Computed values

orthorhombic Mo4TcSiB2 (Fmm2) / r²SCAN / modulus of elasticity in shear 129 GPa / elastic modulus 338 GPa
monoclinic PtHfO4 (P2/m) / r²SCAN / net magnetization 0.00 Bohr magnetons per atom
tetragonal GaBi (P4/nmm) / r²SCAN+rVV10, from the optical spectrum / Drude plasma frequency 8.57 eV
trigonal MnAl6C4 (P-3m1), (01-11) facet / r²SCAN / surface energy per unit area 1.49 J/m2
tetragonal Li2In2BiSb (P4/nmm) / r²SCAN+rVV10 / net magnetization 0.00 Bohr magnetons per atom
tetragonal spinel Mn3O4 / r²SCAN+U / modulus of elasticity in shear 50 GPa / elastic modulus 133 GPa
monoclinic CuVO2 (C2/m) / r²SCAN+U (remark: the magnetic order is undecided) / net magnetization 0.00 Bohr magnetons per atom
CaMgMn2O4 (Pmn21) / r²SCAN / V/N 13.6 Å³ per atom
tetragonal Hg2TlBi2 (I4/mmm), (101) facet / r²SCAN+rVV10 / vacuum work function 4.27 eV
triclinic ZnAl3GeN5 (P1) / r²SCAN (remark: without LO-TO splitting) / highest Γ-point phonon frequency 762 cm⁻¹
trigonal LaAlTeO6 (P312) / r²SCAN / formation enthalpy -2.59 eV/atom
rhombohedral ZnBe4Se5 (R3m) / DD-r²SCANH with spin-orbit coupling / calculated Eg 3.44 eV